According to ωB97X-D3(BJ), gaseous MnI (name: manganese monoiodide) has a Mn-I distance of 2.573 Å.